trigonal Co1 O2 Zn1 [P3m1, trigonal] was studied in DFT (PBEsol), where its highest spin magnetic moment among all atomic sites equals 2.440 μ_B.